Relaxed structures from a DFT study of S on P's site next to a vacancy of In in InP (F-43m)

They can include metastable forms and reference structures, such as a clean host or a free molecule. Learned potentials proposed many of the starting structures, and made any amorphous part.

A periodic cell (In127P127S, net moment 2 μB), relaxed in r2SCAN:
255
Lattice="-11.8135 11.8135 11.8135 11.8135 -11.8135 11.8135 11.8135 11.8135 -11.8135" pbc="T T T"
In 11.816 8.862 -8.859
In 8.861 11.813 -8.86
P 7.385 7.382 -7.382
P 10.338 10.34 -7.38
In 5.905 5.905 -5.907
In 8.862 8.858 -5.906
In 8.832 14.762 -5.917
P 7.382 4.429 -4.43
P 13.291 4.431 -4.43
P 19.195 4.429 -4.43
P 4.429 7.381 -4.427
P 10.34 7.382 -4.43
P 7.383 10.333 -4.428
S 7.37 16.231 -4.428
In 8.858 5.906 -2.952
In 14.767 5.908 -2.953
In 11.815 8.861 -2.952
In 8.86 11.813 -2.955
In 5.888 14.748 -2.986
In 5.904 2.954 -2.95
In 2.95 5.906 -2.949
In 5.905 8.857 -2.949
P 7.382 1.478 -1.476
P 13.292 1.481 -1.478
P 19.2 1.479 -1.476
P 4.424 4.429 -1.47
P 10.336 4.431 -1.476
P 16.245 4.433 -1.476
P 1.475 7.383 -1.471
P 7.379 7.381 -1.471
P 13.293 7.386 -1.473
P 4.428 10.337 -1.473
P 10.336 10.338 -1.477
P 1.476 13.289 -1.473
P 7.385 13.31 -1.498
P 4.45 16.246 -1.498
P 1.478 19.196 -1.477
In 0.001 0.004 0.006
In 11.817 0.003 -0.002
In 2.946 2.955 0.01
In 8.857 2.954 0
In 14.766 2.956 -0.003
In -0.004 5.908 0.008
In 5.897 5.908 0.01
In 11.813 5.908 0
In 2.95 8.86 0.009
In 8.859 8.861 0.001
In -0.001 11.81 0.009
In 5.908 11.827 -0.011
In 2.966 14.769 -0.012
In 0 17.72 0.001
P 13.293 -1.474 1.478
P 19.197 -1.476 1.478
P -1.475 1.483 1.486
P 4.429 1.474 1.477
P 10.336 1.479 1.475
P 16.24 1.474 1.471
P 1.465 4.429 1.492
P 7.382 4.432 1.479
P 13.29 4.431 1.477
P -1.479 7.382 1.488
P 4.415 7.38 1.493
P 10.337 7.385 1.478
P 1.47 10.33 1.488
P 7.379 10.345 1.469
P -1.48 13.276 1.493
P 4.43 13.291 1.475
P 1.484 16.24 1.469
P -1.475 19.198 1.478
In 8.863 -0.002 2.948
In 17.716 2.949 2.941
In 8.856 11.827 2.94
In 2.967 17.717 2.94
In 11.818 -2.949 2.957
In 2.95 0.003 2.956
In 14.766 -0.001 2.953
In -0.018 2.968 2.983
In 5.905 2.954 2.954
In 11.808 2.955 2.952
In -2.957 5.904 2.965
In 2.928 5.909 2.982
In 8.858 5.909 2.955
In 14.765 5.908 2.953
In -0.005 8.855 2.979
In 5.902 8.865 2.952
In 11.815 8.863 2.954
In -2.951 11.789 2.981
In 2.951 11.812 2.955
In 0.004 14.763 2.952
In 5.906 14.767 2.954
In -2.951 17.719 2.955
P 13.29 -4.432 4.432
P 4.431 -1.479 4.425
P 10.334 -1.477 4.432
P 16.239 -1.485 4.427
P 1.473 1.481 4.436
P 7.383 1.474 4.427
P 13.281 1.472 4.427
P 19.18 1.47 4.426
P 4.429 4.431 4.432
P 10.335 4.432 4.432
P 16.236 4.414 4.426
P 7.381 7.388 4.429
P 13.292 7.385 4.433
P 4.424 10.334 4.434
P 10.335 10.346 4.421
P -4.43 13.29 4.432
P 1.473 13.284 4.434
P 7.382 13.29 4.431
P -1.473 16.242 4.429
P 4.429 16.242 4.431
P 1.486 19.196 4.421
P -1.491 4.45 4.471
P -4.41 7.37 4.471
P 1.439 7.367 4.472
P -1.493 10.3 4.471
In 5.906 -5.905 5.907
In 11.812 -5.909 5.907
In 8.857 -2.954 5.907
In 14.765 -2.958 5.91
In 2.95 -2.948 5.905
In -0.014 0.017 5.913
In 5.906 -0.001 5.906
In 11.808 -0.001 5.91
In 17.715 -0.016 5.903
In 14.75 2.949 5.902
In 2.948 2.962 5.912
In 8.858 2.952 5.907
In 5.904 5.91 5.909
In 11.811 5.909 5.908
In 17.715 5.879 5.896
In 2.937 8.857 5.911
In 8.859 8.866 5.902
In -5.899 11.809 5.912
In -0.004 11.798 5.911
In 5.903 11.811 5.908
In -2.95 14.765 5.909
In 2.951 14.763 5.908
In 0.005 17.719 5.902
In -0.086 5.962 6.019
In -2.899 8.774 6.019
P 13.29 -7.385 7.385
P 4.427 -4.426 7.383
P 10.334 -4.432 7.384
P 1.468 -1.468 7.382
P 7.382 -1.476 7.385
P 13.286 -1.481 7.384
P -1.496 1.502 7.392
P 4.429 1.479 7.382
P 10.334 1.476 7.387
P 16.228 1.462 7.366
P 1.475 4.442 7.379
P 7.382 4.429 7.384
P 13.286 4.43 7.385
P -7.359 7.365 7.392
P 4.427 7.384 7.384
P 10.335 7.387 7.384
P -4.418 10.336 7.379
P 1.461 10.322 7.395
P 7.384 10.338 7.384
P -7.382 13.289 7.382
P -1.477 13.287 7.384
P 4.425 13.285 7.386
P -1.621 7.24 7.595
In -0.056 8.804 8.821
In 11.816 -8.863 8.862
In 8.858 -5.909 8.862
In 11.81 -2.957 8.864
In 5.903 -2.95 8.862
In 2.945 0.011 8.859
In 8.859 -0.002 8.865
In 14.759 -0.007 8.864
In -0.023 3.005 8.86
In 5.907 2.951 8.864
In 11.81 2.952 8.864
In 2.946 5.91 8.868
In 8.859 5.905 8.862
In 14.766 5.907 8.858
In -5.856 8.837 8.86
In 5.905 8.858 8.858
In 11.814 8.862 8.861
In -8.85 11.806 8.859
In -2.951 11.807 8.868
In 2.942 11.803 8.86
In 8.861 11.814 8.861
In -0.002 14.765 8.858
In 5.903 14.764 8.86
P 10.339 -7.384 10.339
P 7.382 -4.427 10.339
P 4.424 -1.47 10.339
P 10.336 -1.478 10.342
P 1.46 1.494 10.329
P 7.382 1.472 10.344
P 4.431 4.429 10.337
P 10.334 4.427 10.343
P -1.489 4.495 10.312
P -4.367 7.373 10.314
P 1.483 7.405 10.333
P 7.384 7.384 10.337
P -7.366 10.32 10.329
P -1.456 10.344 10.333
P 4.434 10.339 10.336
P 10.339 10.34 10.34
P -10.331 13.285 10.339
In 8.862 -8.859 11.816
In 5.907 -5.905 11.816
In 2.956 -2.952 11.819
In 8.861 -2.956 11.822
In -0.003 0.009 11.81
In 5.908 -0.007 11.824
In 8.861 2.944 11.824
In -2.955 3.006 11.772
In 2.949 2.956 11.811
In -5.856 5.905 11.773
In -0.004 5.93 11.791
In 5.907 5.904 11.814
In -8.851 8.858 11.809
In -2.93 8.857 11.792
In 2.956 8.865 11.812
In 8.861 8.86 11.814
In -5.905 11.81 11.811
In 5.909 11.813 11.81
P 7.384 -7.382 13.292
P 4.436 -4.428 13.3
P 1.474 -1.471 13.289
P 7.382 -1.488 13.306
P -1.486 1.5 13.265
P 4.427 1.476 13.291
P -4.43 4.431 13.294
P 1.47 4.436 13.281
P 7.385 4.429 13.292
P -7.361 7.375 13.265
P -1.467 7.393 13.296
P 4.432 7.384 13.289
P -10.332 10.335 13.289
P -4.425 10.33 13.281
In 5.92 -2.971 14.796
In 2.956 -0.003 14.77
In -0.004 2.958 14.757
In 5.907 2.952 14.768
In -2.947 5.913 14.761
In 2.95 5.91 14.762
In -5.903 8.857 14.757
In 5.908 8.856 14.766
P 4.434 -1.48 16.249
P 1.474 1.478 16.238
P -1.478 4.43 16.242
P 4.427 4.43 16.241
P -4.431 7.383 16.242
In 2.97 -2.967 17.727
In 0.005 -0.003 17.719
In -2.952 2.953 17.72
In 2.952 2.953 17.719
P 1.485 -1.484 19.195
P -1.473 1.474 19.197

A periodic cell (In127P127S, net moment 2 μB), relaxed in r2SCAN:
255
Lattice="-11.8135 11.8135 11.8135 11.8135 -11.8135 11.8135 11.8135 11.8135 -11.8135" pbc="T T T"
P 10.333 13.288 -10.333
In 11.812 8.862 -8.859
In 8.852 11.828 -8.84
P 7.384 7.384 -7.382
P 10.333 10.339 -7.38
P 7.372 13.309 -7.354
In 11.814 5.907 -5.909
In 17.717 5.907 -5.908
In 8.855 8.864 -5.902
In 14.76 8.863 -5.909
In 11.792 11.828 -5.899
In 5.888 11.87 -5.828
P 7.384 4.431 -4.431
P 13.288 4.431 -4.429
P 4.43 7.385 -4.43
P 10.335 7.384 -4.431
P 16.238 7.386 -4.431
P 7.38 10.337 -4.427
P 10.306 13.308 -4.419
P 4.447 19.167 -4.42
P 4.503 13.366 -4.299
In 5.907 2.953 -2.954
In 11.813 2.954 -2.951
In 17.721 2.954 -2.953
In 2.954 5.907 -2.956
In 8.86 5.907 -2.95
In 14.759 5.913 -2.953
In 11.794 8.876 -2.955
In 2.984 11.845 -2.955
In 5.9 8.867 -2.946
In 8.783 11.867 -2.935
In 3.009 17.642 -2.934
P 4.503 16.111 -1.551
P 7.384 1.477 -1.472
P 13.289 1.475 -1.473
P 4.43 4.429 -1.478
P 10.339 4.431 -1.471
P 16.238 4.431 -1.477
P 1.476 7.381 -1.478
P 7.383 7.385 -1.477
P 13.278 7.394 -1.478
P 4.419 10.331 -1.468
P 10.307 10.365 -1.488
P 1.47 13.28 -1.468
P 7.257 13.36 -1.545
P 1.506 19.166 -1.489
In 8.784 14.75 -0.054
In 5.886 17.642 -0.057
In 11.813 -0.002 0.005
In 17.719 0 0.003
In 2.954 2.951 -0.001
In 8.866 2.953 0.007
In 14.766 2.953 0.004
In 20.673 2.95 -0.001
In 5.909 5.907 -0.001
In 11.816 5.909 0.007
In 17.717 5.907 -0.001
In 2.951 8.858 0.002
In 8.856 8.871 -0.003
In 14.762 8.86 0.002
In -0.003 11.811 0.002
In 5.903 11.843 -0.03
In 11.797 11.818 -0.004
In 2.983 14.766 -0.032
In 0.01 17.716 -0.003
In 2.957 20.657 -0.004
In -0.001 23.622 0.002
P 10.306 13.302 1.448
P 4.442 19.166 1.447
P 13.294 -1.473 1.485
P 19.199 -1.468 1.488
P 4.428 1.473 1.477
P 10.347 1.478 1.489
P 16.244 1.478 1.482
P 1.477 4.43 1.475
P 7.384 4.429 1.478
P 13.299 4.432 1.488
P 19.195 4.429 1.475
P 4.431 7.381 1.476
P 10.334 7.389 1.475
P 16.24 7.381 1.481
P 1.474 10.334 1.479
P 7.375 10.349 1.465
P 13.282 10.341 1.473
P 4.419 13.281 1.483
P 1.488 16.235 1.465
P 7.379 16.241 1.476
P -1.472 19.195 1.475
P 1.48 22.142 1.472
In 8.861 -0.007 2.95
In 5.905 8.867 2.946
In 8.855 11.817 2.943
In 0.007 14.765 2.946
In 5.9 14.76 2.946
In 2.956 17.716 2.943
In 17.72 -2.936 2.973
In 2.951 -0.005 2.953
In 14.771 0.004 2.97
In 0.003 2.951 2.95
In 5.907 2.95 2.953
In 11.83 2.954 2.973
In 17.721 2.955 2.958
In 2.958 5.905 2.952
In 8.86 5.908 2.952
In 14.78 5.899 2.974
In 0 8.861 2.953
In 11.815 8.859 2.954
In 2.95 11.811 2.956
In -2.952 17.721 2.952
P 7.384 -4.432 4.429
P 13.291 -4.425 4.432
P 4.431 -1.489 4.419
P 10.341 -1.475 4.432
P 1.472 1.474 4.433
P 7.384 1.471 4.427
P -1.468 4.448 4.42
P 4.431 4.428 4.431
P 10.337 4.431 4.431
P -4.414 7.393 4.421
P 1.484 7.387 4.426
P 7.383 7.387 4.426
P 13.292 7.38 4.433
P -1.474 10.345 4.426
P 4.431 10.337 4.432
P 10.334 10.339 4.425
P 1.476 13.291 4.433
P 7.383 13.29 4.429
P -1.473 16.243 4.426
P 4.43 16.243 4.429
P 1.478 19.195 4.425
P 16.255 -1.447 4.461
P 13.319 1.488 4.461
P 16.261 4.42 4.46
In 11.814 -5.905 5.906
In 17.717 -5.906 5.907
In 8.861 -2.953 5.906
In 14.769 -2.943 5.911
In 5.906 -0.007 5.9
In 11.823 0.003 5.911
In -2.941 2.983 5.894
In 2.954 2.951 5.906
In 8.86 2.95 5.906
In -5.878 5.918 5.895
In 0.015 5.911 5.902
In 5.907 5.908 5.905
In 11.817 5.902 5.912
In 14.78 8.84 5.914
In -2.949 8.875 5.902
In 2.958 8.862 5.909
In 8.86 8.861 5.905
In 0.001 11.818 5.909
In 5.909 11.814 5.906
In 11.816 11.807 5.905
In -2.952 14.768 5.905
In 2.954 14.769 5.906
In 8.86 14.764 5.906
In 14.821 2.934 5.985
P 7.384 -7.383 7.383
P 13.288 -7.385 7.383
P 10.34 -4.426 7.384
P 1.466 -1.468 7.381
P 7.382 -1.478 7.383
P 13.301 -1.465 7.392
P 4.43 1.472 7.381
P 10.338 1.477 7.383
S -4.422 4.439 7.373
P 1.478 4.429 7.384
P 7.384 4.431 7.382
P 13.29 4.427 7.387
P -1.468 7.393 7.366
P 4.431 7.383 7.386
P 10.337 7.382 7.383
P -4.431 10.339 7.384
P 1.477 10.338 7.384
P 7.384 10.335 7.385
P 13.298 10.326 7.381
P -1.478 13.292 7.386
P 4.43 13.291 7.384
P 10.339 13.285 7.382
In -2.943 5.919 8.83
In 8.861 -5.905 8.859
In 5.903 -2.953 8.859
In 11.819 -2.947 8.862
In 2.949 0 8.86
In 8.86 0.001 8.858
In 11.82 2.947 8.867
In -0.005 2.955 8.858
In 5.906 2.954 8.859
In 2.954 5.907 8.863
In 8.86 5.907 8.863
In 11.83 8.84 8.859
In -5.906 8.856 8.858
In 0.002 8.863 8.862
In 5.907 8.86 8.863
In -8.86 11.81 8.861
In -2.954 11.815 8.863
In 2.954 11.815 8.862
In 8.866 11.806 8.861
P 10.335 -7.386 10.335
P 7.38 -4.431 10.335
P 4.426 -1.478 10.338
P 10.333 -1.477 10.336
P 1.471 1.478 10.335
P 7.382 1.477 10.336
P -1.506 4.42 10.318
P 4.43 4.432 10.341
P 10.337 4.43 10.337
P -4.442 7.354 10.318
P 1.472 7.381 10.339
P 7.384 7.387 10.342
P -7.383 10.332 10.336
P -1.48 10.332 10.339
P 4.428 10.336 10.34
P 10.347 10.325 10.336
P -10.338 13.287 10.338
P 7.385 13.286 10.336
In 11.814 -5.909 11.809
In 8.857 -2.952 11.809
In 5.904 0.001 11.812
In 2.949 2.953 11.813
In 8.86 2.956 11.812
In -0.021 5.9 11.799
In 5.906 5.913 11.821
In -2.962 8.839 11.799
In 2.951 8.86 11.818
In 8.861 8.864 11.82
In -5.908 11.81 11.813
P 10.34 -4.426 13.282
P 7.382 -1.476 13.289
P 4.426 1.476 13.291
P 10.334 1.478 13.29
P 1.465 4.432 13.281
P 7.381 4.431 13.292
P -1.481 7.38 13.288
P 4.431 7.395 13.302
P -4.428 10.326 13.281
In -5.907 8.84 14.75
In 8.864 -5.902 14.751
In 5.904 -2.95 14.764
In 2.948 -0.002 14.767
In 8.857 0.005 14.765
In -0.02 2.954 14.75
In 5.903 2.954 14.767
In -2.959 5.902 14.763
In 2.946 5.909 14.763
In -0.001 8.859 14.765
P 4.427 -1.481 16.246
P 1.464 1.478 16.233
P 7.38 1.478 16.244
P -1.479 4.431 16.243
P 4.424 4.431 16.241
In 5.904 0.001 17.72
In 2.946 2.953 17.714
P 4.425 1.477 19.195
In 0 2.95 20.673

A periodic cell (In127P127S), relaxed in r2SCAN:
255
Lattice="-11.8135 11.8135 11.8135 11.8135 -11.8135 11.8135 11.8135 11.8135 -11.8135" pbc="T T T"
In 11.809 8.866 -8.862
In 8.862 11.816 -8.859
P 7.385 7.385 -7.381
P 13.286 7.385 -7.386
P 10.339 10.342 -7.381
P 7.387 13.293 -7.381
In 5.907 5.905 -5.907
In 11.81 5.909 -5.91
In 8.863 8.865 -5.905
In 5.911 11.817 -5.905
P 13.287 4.431 -4.43
P 4.43 7.385 -4.431
P 10.336 7.383 -4.43
P 7.387 10.342 -4.428
P 4.429 13.29 -4.43
In 5.907 2.952 -2.953
In 11.81 2.953 -2.954
In 17.72 2.956 -2.951
In 2.954 5.908 -2.953
In 8.859 5.906 -2.954
In 14.767 5.908 -2.952
In 5.909 8.863 -2.955
In 11.815 8.863 -2.957
In 8.871 11.825 -2.956
In 5.909 14.77 -2.957
In 2.954 17.722 -2.952
P 1.477 1.479 -1.473
P 7.385 1.473 -1.475
P 13.289 1.477 -1.478
P 19.199 1.479 -1.476
P 4.429 4.428 -1.476
P 10.332 4.428 -1.474
P 16.246 4.432 -1.472
P 1.473 7.383 -1.476
P 7.38 7.38 -1.478
P 13.288 7.383 -1.477
P 4.426 10.334 -1.478
P 10.332 10.332 -1.48
P 1.474 13.286 -1.474
P 7.378 13.287 -1.48
P 4.429 16.242 -1.477
P 1.478 19.2 -1.472
In 0 0.004 0.007
In 5.903 0.007 0.01
In 2.95 2.957 0.008
In 8.854 2.953 0.006
In 14.767 2.953 0
In 0.003 5.905 0.008
In 5.905 5.905 0.001
In 11.812 5.906 -0.001
In 2.951 8.859 0.001
In 8.859 8.857 -0.005
In -0.001 11.808 0.006
In 5.903 11.813 -0.005
In 11.807 11.812 -0.008
In 2.952 14.766 -0.001
In 8.858 14.762 -0.007
In -0.001 17.721 0
P 1.479 -1.463 1.49
P 7.384 -1.476 1.477
P 19.197 -1.476 1.475
P -1.472 1.482 1.485
P 4.429 1.488 1.491
P 10.336 1.473 1.475
P 16.247 1.47 1.468
P 1.477 4.431 1.488
P 7.374 4.428 1.487
P 13.289 4.429 1.477
P -1.466 7.383 1.491
P 4.428 7.382 1.477
P 10.334 7.382 1.477
P 1.474 10.328 1.487
P 7.385 10.339 1.47
P 13.288 10.336 1.472
P 4.428 13.288 1.477
P 10.333 13.287 1.475
P 1.475 16.243 1.477
P 7.382 16.242 1.472
In 14.771 -0.005 2.947
In 5.909 8.863 2.94
In 11.816 8.858 2.95
In 5.904 14.77 2.95
In 5.903 -2.952 2.953
In 17.724 -2.949 2.959
In 2.947 0.024 2.979
In 8.855 0.004 2.955
In 17.725 2.949 2.951
In 0.001 2.956 2.977
In 5.887 2.972 2.984
In 11.811 2.952 2.952
In -2.93 5.902 2.979
In 2.956 5.909 2.965
In 8.857 5.906 2.953
In 14.768 5.904 2.954
In 0.018 8.841 2.984
In -2.95 11.809 2.956
In 2.952 11.811 2.953
In 8.859 11.813 2.951
In -0.002 14.765 2.953
In 2.95 17.722 2.954
P 7.383 -4.429 4.427
P 13.29 -4.43 4.428
P 4.427 -1.477 4.43
P 10.337 -1.478 4.424
P 16.244 -1.474 4.432
P 7.377 1.48 4.434
P 13.289 1.472 4.424
P 10.334 4.43 4.431
P 16.245 4.426 4.428
P -4.431 7.381 4.43
P 7.385 7.398 4.429
P 13.291 7.382 4.43
P -1.474 10.331 4.434
P 4.444 10.339 4.429
P 10.343 10.34 4.425
P 1.476 13.287 4.431
P 7.386 13.297 4.425
P -1.482 16.243 4.424
P 4.428 16.245 4.43
P 1.491 1.511 4.467
P -1.444 4.445 4.466
P 4.402 4.439 4.472
P 1.485 7.356 4.472
In 5.905 -5.906 5.906
In 11.813 -5.905 5.907
In 8.858 -2.952 5.905
In 14.765 -2.952 5.906
In 2.948 -2.95 5.909
In 0 0.017 5.908
In 5.893 0.006 5.909
In 11.807 0.003 5.905
In -2.938 2.954 5.908
In 8.844 2.965 5.908
In 14.768 2.95 5.904
In -5.904 5.902 5.909
In 5.901 5.93 5.895
In 11.815 5.905 5.906
In -2.949 8.847 5.909
In 2.976 8.855 5.896
In 8.874 8.863 5.901
In -5.907 11.813 5.905
In 0.011 11.798 5.908
In 5.909 11.828 5.901
In -2.952 14.761 5.905
In 2.951 14.77 5.906
In 2.868 3.051 6.024
In 0.096 5.822 6.023
P 7.382 -7.381 7.386
P 13.291 -7.382 7.383
P 4.429 -4.429 7.383
P 10.335 -4.429 7.383
P 1.475 -1.472 7.383
P 7.379 -1.475 7.38
P 13.285 -1.474 7.382
P -1.463 1.491 7.393
P 4.407 1.48 7.368
P 10.327 1.484 7.38
P -4.426 4.43 7.383
P 13.291 4.427 7.384
P 7.361 4.451 7.386
P -7.383 7.383 7.383
P -1.474 7.361 7.368
S 4.439 7.392 7.395
P 10.339 7.383 7.384
P -4.429 10.333 7.38
P 1.497 10.315 7.386
P 7.397 10.351 7.365
P -7.383 13.289 7.383
P -1.47 13.281 7.38
P 4.429 13.294 7.384
P -4.429 16.239 7.382
P 1.652 4.607 7.619
In 0.069 3.024 8.786
In 5.877 2.95 8.835
In -0.003 8.83 8.836
In 5.924 8.878 8.826
In 11.816 -8.857 8.864
In 8.862 -5.906 8.864
In 5.909 -2.955 8.862
In 11.811 -2.952 8.861
In 2.951 0.007 8.867
In 8.854 0.001 8.857
In 14.765 0 8.859
In 11.813 2.95 8.86
In -2.947 5.906 8.866
In 8.862 5.904 8.857
In -5.909 8.863 8.862
In 11.816 8.861 8.863
In -8.86 11.816 8.864
In -2.953 11.808 8.857
In 2.95 11.817 8.857
In 8.866 11.82 8.863
P 10.338 -7.382 10.341
P 7.388 -4.429 10.342
P 4.43 -1.479 10.336
P 10.332 -1.475 10.339
P 1.447 1.472 10.32
P 7.372 1.485 10.33
P -1.483 4.401 10.321
P 10.336 4.43 10.336
P -4.434 7.384 10.336
P 7.37 7.386 10.313
P -7.384 10.342 10.342
P -1.469 10.326 10.33
P 4.432 10.324 10.314
P 10.338 10.339 10.338
P 4.442 4.38 10.378
P 1.429 7.393 10.375
In 8.863 -8.859 11.821
In 5.915 -5.908 11.822
In 2.954 -2.955 11.813
In 8.867 -2.957 11.823
In 5.904 -0.001 11.81
In 2.908 2.934 11.803
In 8.854 2.954 11.808
In -5.909 5.908 11.813
In -0.02 5.864 11.802
In 5.885 5.926 11.796
In 2.972 8.839 11.796
In -8.862 8.87 11.822
In -2.955 8.858 11.81
In 8.851 8.863 11.803
In -0.001 11.808 11.808
In 5.909 11.805 11.803
P 7.396 -7.38 13.303
P 4.43 -4.432 13.291
P 7.383 -1.475 13.29
P 4.425 1.478 13.284
P 10.332 1.477 13.288
P 1.465 4.42 13.298
P 7.372 4.435 13.276
P -7.386 7.384 13.291
P -1.476 7.38 13.283
P 4.432 7.387 13.3
P 10.33 7.387 13.282
P 1.481 10.325 13.275
In 5.908 -2.956 14.766
In 2.948 -0.003 14.764
In -0.009 2.945 14.772
In 5.901 2.955 14.76
In -2.957 5.902 14.764
In 2.947 5.901 14.763
In 8.854 5.911 14.76
In 0.001 8.855 14.759
P 4.43 -1.477 16.241
P 1.477 1.475 16.245
P 7.382 1.477 16.238
P -1.479 4.432 16.245
P 4.429 4.43 16.241
In 2.954 -2.954 17.72
In 0.003 0 17.723
In -2.954 2.957 17.723
In 2.954 2.953 17.72
P 1.479 -1.477 19.199
P -1.474 1.48 19.197
